DFT results

## ordered Mg0.5Hg0.5S (R3m)
GGA-PBEsol results
ΔHf: -0.8 eV per atom

## ilmenite-type zinc metagermanate, at 4.5 GPa
GLLB-SC results
directionally averaged hole effective mass (harmonic mean): 2.133 m_e

## TaNb2N3 (Cmmm)
GGA-PBEsol results
ΔHf: -1.2 eV per atom

## In2NAs (R3m), +3% biaxial strain in the (11-20) plane, other dimensions held
optB88-vdW results
electronic density of states near the Fermi level (within about 0.2 eV): 0.228 states/eV per atom

## Ba2Ti2Co2As4O (I4/mmm)
CHGNet 0.3.0 (machine-learned potential) results
V/N: 20 A^3/atom

## Sr2TiSnO6 (I4/m), +0.8% uniaxial strain along [100]
GGA-PBEsol results
V/N: 13 A^3/atom

## spinel tricobalt tetrasulfide, +3.6% shear strain between [110] and [001]
SevenNet-l3i5 (machine-learned potential) results
strain energy: 2.121 meV atom⁻¹
shear stress τ: 1.318 GPa

## nickel monoaluminide (R-3m)
DFT-LDA results
remark: doubtful: it includes the strain energy of another functional's geometry
total-energy difference E − E_P213: 239.2 meV atom⁻¹